Calculated properties

monoclinic rhodium silicide in P2₁/c (relaxed using the r2SCAN functional, a the shortest axis and c the longest) was studied in PBEsol + Boltzmann transport with a constant mean free path (remark: not checked against measurements), where its orbital contribution to the transverse MR ratio (3-axis avg., B·λ = 100 T·nm) equals 0.96 %, its orbital contribution to the transverse MR ratio (3-axis avg., B·λ = 1000 T·nm) equals 65 %, its orbital LMR at B × MFP = 100 T nm (mean of three axes) equals 0.12 % and its orbital LMR at B × MFP = 1000 T nm (mean of three axes) equals 2.9 %. The etch step *AlF + *N + HF(g) + HF(g) → *AlF-F + *N-H + HF(g) (HF splitting its H-F bond over AlF and N, with a second HF as the proton's relay) on F/H-terminated AlN(10-10) (one F per surface Al, one H per surface N) (0.93 nm² surface cell) was studied in rev-vdW-DF2//r²SCAN+rVV10 (remark: not checked against measurements; a higher saddle may lie on the way; the saddle covers only a later part of the step; the saddle covers only part of the step), where its reverse barrier from an intermediate equals 0.96 eV. Within transition-state theory on HSE06-D3(BJ)//r²SCAN+rVV10, the reaction Mo(PhEt)2 → Mo(PhEt)* + PhEt (Mo(PhEt)2 = bis(ethylbenzene)molybdenum) at a full inhibitor layer of butanal (bound by butanal → C4H8O*; 0.9 per nm²) on a-Si₃N₄ surface bearing 4.3 NH₂ groups and 4.3 NH groups per nm² (1.16 nm² surface unit cell, gas-phase pressure of 10 Pa) (remark: not checked against measurements; crowded by its periodic images; from a constrained structure, not a true saddle; its edge-sharing tetrahedra may be unusually reactive; one patch of a glass that a learned potential made; the slab has a lower form; with estimated vibrations) is found to have an Arrhenius parameter Ea for the rate constant from the adsorbed state at 250 °C of 1.67 eV and a log10[k(250 °C)/s⁻¹] for the adsorbed precursor state reacting of -5.0. Within HSE06 on r²SCAN geometries, an In atom (bonded to 5 O at 2.04 to 2.45 Å) in a-InGaZnO (In:Ga:Zn = 3:1:2) (quenched sample no. 6, free of defects) (remark: such values missed their lab check, which had only other elements; a learned potential made the glass) is found to have a quadrupole coupling constant C_Q of ¹¹⁵In of -300 MHz. Within harmonic transition-state theory on rev-vdW-DF2, the reaction H2O* + F* → HF* + OH* on Ir(111) precovered with 13.6 F per nm² (1.03 nm² cell) (remark: this method missed its lab check on clean surfaces' barriers; the barrier may be too low, as DFT didn't follow the whole path; may be too fast, as any rise to the separated fragments isn't counted) is found to have a log10(kf/s⁻¹) at 200 °C, per site at unit coverages of 7.3, a log10(kf/s⁻¹) at 300 °C, per site at unit coverages of 8.4 and a log10(kf/s⁻¹) at 400 °C, per site at unit coverages of 9.1. Silicon diffusion via vacancies in hexagonal niobium mononitride in P-6m2 (substitutional on the Nb site, paired with V_Nb) was studied in r²SCAN, where its q_Bader(Si) at the transition state equals 1.27 e, its local magnetic moment on Si in the transition state equals 0.0 μ_B, its transition-state relaxation volume equals -1.9 Å^3 and its shortest Si-N interatomic distance at the saddle point equals 1.94 Å. Within PW6B95-D3(BJ)//ωB97X-D3(BJ), the gas-phase silylation Ni(acac)2 + Si2H6 → Ni(SiH3)(acac) + SiH3OC(CH3)(CHC(CH3)(O)) (acac: acetylacetonate) (remark: not checked against measurements; a ground state's spin is unsure) is found to have a molar reaction enthalpy ΔrH at T = 298 K of 105.1 kJ/mol. The band of the bend of GeH bonded to Ge and two Si (mixed with the bend of GeH bonded to two Ge and Si; 4 modes per cell) on Si0.5Ge0.5(100)-(2×1), with one H on each dimer atom (1.2 nm² cell) was studied in r²SCAN+rVV10 (remark: one random arrangement of the alloy), where its intensity-weighted ⟨ν̃_harm⟩ equals 556 cm^-1 and its harmonic wavenumber with deuterium substituted for hydrogen equals 398 cm^-1. Within HSE06 on r²SCAN geometries, a Ga atom (bonded to 5 O; to 4 O without the defect; 3.72 Å from the defect) at interstitial H (charge -1; as H on metal; nearest metals Zn at 1.6 Å, Ga at 2.2 Å, Ga at 2.4 Å, Ga at 2.9 Å and Ga at 3.0 Å) in amorphous GaZnO_x (Ga/Zn = 1/1) (remark: such values missed their lab check; a learned potential made the glass; usually not the lowest form at this charge) is found to have a ⁷¹Ga quadrupolar coupling constant C_Q of -11.1 MHz. Within PBE0-D3(BJ) on r²SCAN+rVV10 geometries, the reaction Si-C + HBr → Si-Br + H-C of one molecule with one Si-C bond in hydrogenated amorphous silicon carbonitride (SiCN:H) with 39% H (modelled as Si36N22C28H54) (at one 1.89 Å bond picked for a low transition state, with the attacked Si bonded to 1 H, 2 N and 1 C, and the leaving C to 1 H and 3 Si at angles of 99°, 112° and 124° to the bond) (remark: the same calculation in r2SCAN+rVV10 missed its lab check on reaction energies; the glass is a bond-switching model) is found to have an energy of reaction from the separated gas molecule and glass, negative when energetically favored of -0.88 eV. a substrate-free HfO₂ film 6 cation layers thick, cut parallel to the (001) plane of the monoclinic P21/c crystal (with 2 adsorbed H₂O per face in a 26 Å² surface unit cell) was studied in r²SCAN+rVV10 (remark: not checked against measurements), where its σ_surf along the 5.09 Å cell vector (tension-positive convention) equals 0.14 N/m, its surface stress perpendicular to the 5.09 Å cell edge (tensile positive) equals 1.32 N/m and its absolute in-plane shear surface stress parallel to the 5.09 Å cell edge equals 0.61 N/m. An H atom (of a hydroxyl; nearest O at 0.973 and 2.19 Å; its O has In at 2.25 Å (which has 5 O), In at 2.31 Å (5 O), In at 2.50 Å (5 O)) at interstitial H (charge -1; as a hydroxyl; nearest metals In at 2.6 Å, Zn at 2.6 Å, In at 2.6 Å, Zn at 2.7 Å and In at 2.9 Å) in amorphous InZnO_x (In/Zn = 1/1) was studied in r²SCAN (remark: such values missed their lab check, which had only other elements; a learned potential made the glass; it may ionize in a larger cell; metals trap two of the electrons, and in HSE06 such forms are almost never as stable as charge +1), where its ²H C_Q equals 0.278 MHz and its electric-field-gradient (EFG) asymmetry η equals 0.03.